V_O defect in the interface region of a-Y2O3 on a-SiO2 (1.3 Å deep in the a-SiO2 layer measured from interface 1, bonded to 2 Si and 1 Y) was studied in TASK (remark: one site in one model; includes a wider rearrangement of the stack; not converged with the cell's size; the same calculation in HSE06 missed its lab check), where its effective correlation energy U (charge +1) equals -1.50 eV.
Within r2SCAN+rVV10, the band of the rock of GeH3 bonded to Ge (2 modes per cell) at the reacting site after the step Ge2H6(g) → Ge2H5* + H* (at the two atoms of one dimer (bare Si and bare Ge)) on Si(001)-(2×1) surface terminated with hydrogen except at the reaction site (cell covering 2.4 square nanometres) (remark: the product may have lower forms) is found to have a share of the named motion in the band of 78 %.
the conversion of Al(N(CH3)2)3 and Ti(CH3)Cl3 into Al(N(CH3)2)3Cl and Ti(CH3)Cl2 (all adsorbed) on the aluminum-terminated (110) face of Al3Ti was studied in rev-vdW-DF2, where its Ti-Cl distance in the transition state (breaking bond) equals 3.16 Å, its Al-Cl distance in the transition state (forming bond) equals 2.79 Å, its magnitude of the transition state's imaginary frequency (rigid slab) equals 137 cm-1, its net Bader charge on the adsorbate in the transition state equals -2.22 e and its zero-point correction to the forward barrier equals -0.01 eV.
Within LDA, Zn-Si co-doped wurtzite Al0.67Sc0.33N with 2.08% Zn and 2.08% Si on the cation sites (zero external stress, single Al30Sc16SiZnN48 SQS cell, concerted ferroelectric switching via layered hexagonal geometry) (remark: the same calculation in r2SCAN+rVV10 missed its lab check; real films switch at far lower fields) is found to have an intrinsic coercive field from the path's steepest slope (forward) of 8.5 MV/cm and an intrinsic coercive field from the path's steepest slope (backward) of 7.7 MV/cm.
Within r2SCAN on PBEsol geometries, Hf randomly substituted for Ti in TiSi2 (titanium disilicide) (space group Fddd) (c = 24.8/100 per lattice site, or 74% relative to Ti sites only) is found to have a rough share of the projected density of states at the Fermi level (on Ti) of 28 %, a rough share of the projected density of states at the Fermi level (on Si) of 25 % and a rough share of the projected density of states at the Fermi level (on Hf) of 47 %.
Within HSE06 (partly with r2SCAN force constants) + T-matrix and Boltzmann transport, indium-site tungsten in InAs (indium arsenide) (q = +1, S = 2/2, without phonon–carrier scattering, n_def = 1×10²⁰ cm⁻³) (remark: the same calculation in r2SCAN missed its lab check on dopants that give free carriers; the defect's scattering is probably a little low; leaves out scattering by the defect's spin or reorientation) is found to have a lattice thermal conductivity at 300 K (free paths limited by boundaries to 20 nm) of 2.99 W/(m K), a lattice thermal conductivity at 300 K (free paths limited by boundaries to 100 nm) of 6.48 W/(m K) and a lattice thermal conductivity at 300 K (free paths limited by boundaries to 1000 nm) of 13.1 W/(m K).
The reaction (O)2Sn(NMe2)2* + H2O → (O)2Sn(NMe2)(OH)* + HNMe2 (co-reactant's ligand exchange; following O-H* + Sn(NMe2)4 → O-Sn(NMe2)3* + HNMe2 and then O-H* + O-Sn(NMe2)3* → (O)2Sn(NMe2)2* + HNMe2; the grafted Sn is bonded to two O of the surface) on amorphous SiO2 with 4.1 × 10¹⁴ OH groups/cm² (calculated in a cell of 1.45 square nanometers) was studied in rev-vdW-DF2//r2SCAN+rVV10 (remark: not checked against measurements; one patch of a glass that a learned potential made), where its adsorption energy before reaction (negative if bound) equals -0.66 eV, its reaction energy (from the separated reactants to the separated products) equals 0.04 eV, its reaction energy (from the separated reactants to the separated products, at the best site found) equals -0.22 eV, its reaction energy (from the separated reactants to the adsorbed products, before desorption) equals -1.40 eV and its desorption energy of the gaseous product equals 1.44 eV.
Within LC-ωPBE-D3(BJ)/SMD//B3LYP-D4, cleavage of the ring Si-Si bond SiH2-SiH2 of SiH2(SiH2)5 by aqueous F⁻ (amorphous silicon cluster model) (3 additional explicit water molecules, 1 M etchant, associative mechanism) (remark: this method missed its lab check) is found to have a Gibbs energy of the reactant complex relative to the separated reactants (25 °C) of 31.1 kJ/mol, a Gibbs energy of the first transition state relative to the separated reactants (Si-F forms, 25 °C) of 65.1 kJ/mol, a Gibbs energy of the first intermediate relative to the separated reactants (adduct, 25 °C) of 62.8 kJ/mol, a Gibbs energy of the second intermediate relative to the separated reactants (with the bond broken and a new group on the center, 25 °C) of 112.5 kJ/mol, a Gibbs energy of the third intermediate relative to the separated reactants (with the bond broken and a new group on the center, 25 °C) of 108.4 kJ/mol and a Gibbs energy of the fourth transition state relative to the separated reactants (H transfer, 25 °C) of 113.9 kJ/mol.
Within r2SCAN+rVV10, wurtzite Al0.75Sc0.25N with Si on 8.33% of the cation sites and C on 8.33% of the anion sites (zero external stress, single Al32Sc12Si4C4N44 SQS cell, concerted ferroelectric switching via layered hexagonal geometry) (remark: not checked against measurements) is found to have a switching barrier of 172.2 meV per formula unit, an energy of the reversed state relative to the start, with the dopants left in place of 46.2 meV per formula unit and a spontaneous polarization (half the charge switched along c) of 118.2 μC/cm².
A C atom (bonded to 3 H and C; 0.5 Å above the adsorbate-free surface's top heavy atom) of intact adsorbed AlEt3 on amorphous HfO2 with 6.7 F atoms/nm² (adsorbate coverage of 0.84 per nm²) was studied in PBEsol ΔSCF on r2SCAN+rVV10 geometries (remark: not checked against measurements; one small patch, and a learned potential made the glass; the surface is metastable, as it has a lower form), where its core-level C 1s binding-energy shift (relative to C bonded to 3 H and C in gaseous AlEt3) equals -0.95 eV.
Within r2SCAN on HSE06 geometries, a defect pair of a nitrogen vacancy defect and aluminum-site silicon in AlN (aluminum nitride) (charge +1, spin 1/2, about Cs symmetry, nucleus: Al with 4 N at 1.87 to 1.92 Å, 3.09 Å from the atom with the most spin, mean of 2 alike) is found to have a quadrupole coupling eQVzz/h of ²⁷Al of 3.56 MHz and a net spin on the atom (in its Voronoi cell) of 0.007 electrons.
Within r2SCAN+rVV10, Cd-doped wurtzite ZnO with Cd on 8.33% of cation sites ((0001) film, -2% biaxial strain, one Zn44Cd4O48 SQS) is found to have an effective coordination number of Zn of 4.0, a mean bond length of Zn of 1.957 Å, an effective coordination number of Cd of 4.0, a mean bond length of Cd of 2.154 Å, an effective coordination number of O of 3.9 and a mean bond length of O of 1.966 Å.